Calculations on YMoN3 [Cmcm] with r2SCAN+SOC yield a formation energy of -1.11 eV per atom.
With HSE06 hybrid DFT, we obtain for In2GaAs3 [I-4m2] (remark: doubtful: it includes the strain energy of another functional's geometry) a formation energy of -0.38 eV per atom.
With r2SCAN meta-GGA, we obtain for Cu2Sn [#164] a formation energy of 0.21 eV per atom.
Calculations on LaNiGe [#109] with HSE06 hybrid DFT (remark: doubtful: it includes the strain energy of another functional's geometry) yield a formation energy of -0.78 eV per atom.
Calculations on Ti4C2PS [#187] with r2SCAN meta-GGA yield a formation energy of -1.32 eV per atom.
Calculations on Si3As4 [#227] with HSE06 hybrid DFT yield a formation energy of 0.15 eV per atom.
When CaCO3 (R-3c) is measured, the formation enthalpy is -1206.9 kJ/mol (calcite, 298 K). Calculations on calcite CaCO3 [R-3c] with r2SCAN meta-GGA yield a formation energy of -2.46 eV per atom.
With r2SCAN+D4, we obtain for Na2CuBi [Cmcm] a formation energy of -0.23 eV per atom.
Calculations on In2AlGaB2P6 [#1] with SCAN+rVV10 (remark: doubtful: it includes the strain energy of another functional's geometry) yield a formation energy of -0.27 eV per atom.
With rev-vdW-DF2, we obtain for WRu3 [P4/mmm] a formation energy of 0.10 eV per atom.
With r2SCAN meta-GGA, we obtain for PbB2ZrSO5 [#1] a formation energy of -2.40 eV per atom.
Calculations on BaCa2SrNb2O9 [P-3m1] with r2SCAN+D3(BJ) yield a formation energy of -3.11 eV per atom.
Calculations on Ta2CuPdAl2 [#12] with r2SCAN meta-GGA yield a formation energy of -0.41 eV per atom.
Calculations on InGaCdO4 [Imma] with r2SCAN+D4 yield a formation energy of -1.81 eV per atom.
Calculations on Zn2SnSe4 [I-42m] with HSE06 hybrid DFT yield a formation energy of -0.65 eV per atom.
With rev-vdW-DF2, we obtain for YGaI4 [#12] (remark: doubtful: it includes the strain energy of another functional's geometry) a formation energy of -1.36 eV per atom.
When LiAlO2 (phase not stated) is measured, the formation enthalpy is -1188.7 kJ/mol, or -3.0799 eV/atom (298 K). With rSCAN, we obtain for LiAlO2 [#166] (remark: doubtful: it includes the strain energy of another functional's geometry) a formation energy of -2.80 eV per atom.
Calculations on ZrRhPdAu [#47] with PET-OMat-S (machine-learned potential) yield a formation energy of -0.73 eV per atom.
With DFT (PBEsol), we obtain for ordered Ga0.25Al0.75N [#166] a formation energy of -1.07 eV per atom.
Calculations on RbLiPdF6 [#149] with SevenNet-0 (machine-learned potential) yield a formation energy of -2.07 eV per atom.
With DFT (PBEsol), we obtain for Cs3Rb2AgSb2 [R-3m] a formation energy of -0.41 eV per atom.
With HSE06 hybrid DFT, we obtain for Cu2Ge [#225] a formation energy of 0.15 eV per atom.
Calculations on AlW2Mo5 [#139] with HSE06 hybrid DFT yield a formation energy of -0.02 eV per atom.
With SCAN+rVV10, we obtain for ordered BaSe0.8Te0.2 [#71] (remark: doubtful: it includes the strain energy of another functional's geometry) a formation energy of -2.27 eV per atom.